Computed values

Within PBE0-D3(BJ)/SMD//B3LYP-D4, the aqueous reaction between the OH⁻ anion and SiCl(OH)₂-Cl that breaks the Si–Cl bond (3 further explicit waters, etchant at 1 mol/L, direct path with no adduct) (remark: this method missed its lab check) is found to have a free energy of the pre-reaction complex with respect to the isolated reactants at 25 °C of -42.5 kJ mol⁻¹, a G_rel of the TS (Si–O formation + Si–Cl scission + 3 H transfers, 25 °C, zero at isolated reactants) of 12.4 kJ mol⁻¹ and a free energy of the product complex with respect to the isolated reactants at 25 °C of -129.2 kJ mol⁻¹.